Simulation summary

A neutral V$_{Ge}$ center (site 1 of 2) in Ge1 Si2 Sn1 in R3m (supercell size: 32 atoms, reference: pure elements) was studied in r²SCAN+SOC (remark: doubtful: it includes the strain energy of another functional's geometry), where its formation energy equals 1.9 eV.

A neutral V$_{Ge}$ center (site 1 of 3) in Ge1 Sn1 in P2$_{1}$ (24-site supercell, μ_Sn at the Sn-rich limit) was studied in PBEsol+SOC (remark: doubtful: it includes the strain energy of another functional's geometry), where its formation energy equals 1.4 eV.

Within GAM, a neutral Ru$_{Co}$ center (14-fold site) in Al5 Co3 Ru2 in P4/mmm (supercell size: 40 atoms, reference: pure elements) (remark: doubtful: it includes the strain energy of another functional's geometry) is found to have a formation energy of -0.3 eV.

Within PET-OMAD-S (machine-learned potential), a neutral Sc$_{S}$ center in S1 Sc1 Zr1 in P4/nmm (supercell size: 24 atoms, reference: pure elements) is found to have a formation energy of 5.2 eV.

A neutral Sc vacancy in ScPt2Zn3 in P6/mmm (36-atom cell, from the pure elements) was studied in r²SCAN, where its formation energy equals 4.1 eV.

A neutral H$_{i}$ center in Hf1 Pt6 Sc1 in P4/mmm (supercell size: 32 atoms, reference: pure elements) was studied in BEEF-vdW (remark: doubtful: it includes the strain energy of another functional's geometry), where its formation energy equals 0.9 eV.

Within PBEsol, a neutral Zn$_{Cu}$ center (13-fold site) in Cu3 Ta1 Zn2 in P4/mmm (supercell size: 24 atoms, reference: pure elements) (remark: doubtful) is found to have a formation energy of 0.0 eV.

Within r²SCAN, a neutral Ti$_{Zr}$ center (8-fold site) in O8 Ti1 Zr3 in I$\bar{4}$2m (supercell size: 24 atoms, reference: pure elements) is found to have a formation energy of 2.5 eV.

A neutral V$_{Se}$ center in Sb2 Se1 Te2 in P2$_{1}$/m (supercell size: 40 atoms, reference: pure elements) was studied in rVV10, where its formation energy equals 1.4 eV.

Within PBEsol, a neutral Ga$_{i}$ center in As1 Ga1 In1 N1 in Pmm2 (supercell size: 32 atoms, reference: pure elements) is found to have a formation energy of 0.9 eV.

A neutral S$_{Se}$ center (next to 3 W) in S2 Se2 Ta1 W1 in P3m1 (supercell size: 24 atoms, reference: pure elements) was studied in r²SCAN+D3(BJ), where its formation energy equals -0.5 eV.

A neutral V$_{Zn}$ center (6-fold site) in Ga3 Sr3 Zn8 in P$\bar{1}$ (supercell size: 28 atoms, reference: pure elements) was studied in r²SCAN+D4, where its formation energy equals 0.8 eV.

Within PBEsol, a neutral Fe-on-Ta antisite in TaRu2Fe in Fm-3m (32-atom cell, from the pure elements) is found to have a formation energy of 1.6 eV.

Within HSE06, a neutral Ga$_{Hf}$ center in Ga5 Hf1 Sc2 in I4mm (supercell size: 64 atoms, reference: pure elements) (remark: doubtful: it includes the strain energy of another functional's geometry) is found to have a formation energy of 1.2 eV.

A neutral K$_{i}$ center in I5 K1 Rb4 in Immm (supercell size: 30 atoms, reference: pure elements) was studied in HSE06 (remark: doubtful: it includes the strain energy of another functional's geometry), where its formation energy equals 1.9 eV.

Within OFR2, a neutral Nb$_{W}$ center in Al1 Nb6 W1 in Pm$\bar{3}$ (supercell size: 32 atoms, reference: pure elements) (remark: doubtful: it includes the strain energy of another functional's geometry) is found to have a formation energy of 0.1 eV.

A neutral V$_{Pd}$ center in Al3 Co2 Pd1 in P4/mmm (supercell size: 24 atoms, reference: pure elements) was studied in r²SCAN, where its formation energy equals 1.8 eV.

Within PET-MAD-S 1.6 (machine-learned potential), a neutral V$_{Pt}$ center in Pt1 S2 Se2 Ti1 in Pm (supercell size: 24 atoms, reference: pure elements) (remark: doubtful: it includes the strain energy of another functional's geometry) is found to have a formation energy of 2.7 eV.

Within HSE06, a neutral Cu interstitial in KB2SbO6 in R-3 (40-atom cell, from the pure elements) (remark: doubtful: it includes the strain energy of another functional's geometry) is found to have a formation energy of 3.7 eV.

Within HSE06, a neutral Ge vacancy in SnGe2Si5 in I-42m (32-atom cell, from the pure elements) (remark: doubtful: it includes the strain energy of another functional's geometry) is found to have a formation energy of 4.1 eV.

Within PET-MAD-S 1.6 (machine-learned potential), a neutral Al vacancy in Sc3RuGa2Al3 in P31m (27-atom cell, from the pure elements) is found to have a formation energy of 2.7 eV.

A neutral C interstitial in ZrCoZnIn in F-43m (32-atom cell, from the pure elements) was studied in SOGGA (remark: doubtful: it includes the strain energy of another functional's geometry), where its formation energy equals 1.7 eV.

Within SCAN, a neutral P$_{i}$ center in As2 Ga3 P1 in Pm (supercell size: 24 atoms, reference: pure elements) (remark: doubtful: it includes the strain energy of another functional's geometry) is found to have a formation energy of 3.6 eV.

A neutral Se vacancy (site 3 of 5) in Cd8Se5Te3 in P3m1 (48-atom cell, from the pure elements) was studied in r²SCAN+SOC (remark: doubtful: it includes the strain energy of another functional's geometry), where its formation energy equals 3.2 eV.